DFT results

PBEsol gives YNi2Al (P4/mmm) a direction-averaged ρλ of 9.232 10⁻¹⁶ Ω m², a ρλ figure of merit for basal-plane transport of 9.809 10⁻¹⁶ Ω m², a ρλ figure of merit for c-axis transport of 8.260 10⁻¹⁶ Ω m², a Poisson's ratio from the Hill-averaged bulk and shear moduli of 0.342, a polycrystalline longitudinal sound velocity of 5.115 km s⁻¹ and a polycrystalline shear wave velocity of 2.504 km s⁻¹. RPA@r2SCAN predicts that LaHCl2 (P63/mmc, no. 194) (remark: doubtful: it includes the strain energy of another functional's geometry) has a ΔH_f of -2.02 eV/atom. r2SCAN0 predicts that LiBa4CuC2O10 (I-42m) has a calculated band gap of 3.86 eV. r2SCAN-L predicts that SrTiPt2Al (I-4m2, no. 119) has a volume of 20.4 A^3/atom. r²SCAN predicts that PbLa2TiO6 (R-3, no. 148) has a ΔH_f of -3.04 eV/atom. SevenNet-l3i5 (machine-learned potential) gives Rb5InC2O6F2 (Pm) a ΔH_f of -1.87 eV/atom. r²SCAN gives La4RuCu (Cmmm, no. 65) a ΔH_f of -0.11 eV/atom. r²SCAN predicts that thortveitite (scandium pyrosilicate) (+3% isotropic strain within the (100) plane) (remark: doubtful: two programs disagree under PBEsol) has an elastic strain energy of 17.09 meV atom⁻¹. r2SCAN+rVV10 gives Pt3Cu (P63/mmc, no. 194) a volume of 14.4 A^3/atom. rVV10 predicts that Ag2ZnSiS2Te2 (Fmm2, no. 42) has a density of states within about 0.4 eV of the Fermi energy of 0.092 states/eV per atom. PBEsol gives InNiF6 (R-3, no. 148) (uniaxial strain ∥ [0001]: +1.5%) a density of states within about 0.2 eV of the Fermi energy of 0.471 states/eV per atom, a spin polarization around the Fermi energy of 99.98 % and a largest on-site spin moment of 0.796 μB. PBEsol gives TiNbCu2Si4 (P4mm, no. 99) (remark: without LO-TO splitting) a highest-frequency Γ mode without LO–TO splitting of 385 cm-1.